1. Cu11Sb3 [Pm], neutral Sb vacancy (site 2 of 3), 28-atom cell: LDA electronic density of states near the Fermi level (within about 0.4 eV) 0.310 states/eV per atom
2. Cu5 Sc1 [P6/mmm], Pd substituting for Cu (Pd_{Cu}) (6-fold site), 10% Pd doping: HSEsol electronic density of states near the Fermi level (within about 0.4 eV) 0.384 states/eV per atom
3. Ag2 As1 S4 Zn1 [I-4], neutral Zn vacancy (V_{Zn}), periodic cell with 32 atoms: LDA electronic density of states near the Fermi level (within about 0.4 eV) 0.280 states/eV per atom
4. Mo2 Ta1 W5 [I4/mmm], neutral Mo on the Ta site (Mo_{Ta}), periodic cell with 32 atoms: r2SCAN electronic density of states near the Fermi level (within about 0.4 eV) 0.419 states/eV per atom
5. Hf5Si4 [P41212], Ta substituting for Hf (6-fold site), 1 in 20: HSE06 electronic density of states near the Fermi level (within about 0.4 eV) 0.381 states/eV per atom
6. Ca3La2 [R-3m]: OFR2 electronic density of states near the Fermi level (within about 0.4 eV) 1.365 states/eV per atom
7. Ni4 O8 Sr1 [R-3m], Be substituting for O (Be_{O}) (site 1 of 2), substituted fraction x = 1/16: N12 electronic density of states near the Fermi level (within about 0.4 eV) 0.379 states/eV per atom, spin polarisation near the Fermi level 29.35 %, cell spin magnetic moment 6.242 Bohr magnetons, largest local spin magnetic moment μ_spin 1.486 Bohr magnetons
8. Nb15 Rh1 [Pm-3m]: BEEF-vdW electronic density of states near the Fermi level (within about 0.4 eV) 1.182 states/eV per atom
9. Ag2 Se1 Te2 [P-1], Cl substituting for Te (Cl_{Te}), substituted fraction x = 1/14: PBEsol electronic density of states near the Fermi level (within about 0.4 eV) 0.465 states/eV per atom
10. LaRh3 [C2/m], Ir substituting for Rh (site 3 of 3), 1 in 27: r2SCAN+D3(BJ)-ATM electronic density of states near the Fermi level (within about 0.4 eV) 0.910 states/eV per atom
11. Co5 Mo3 [Cmmm]: LDA electronic density of states near the Fermi level (within about 0.4 eV) 1.067 states/eV per atom
12. N1 Nb3 Si1 [Cmcm], neutral N vacancy (V_{N}), periodic cell with 30 atoms: PBEsol electronic density of states near the Fermi level (within about 0.4 eV) 0.473 states/eV per atom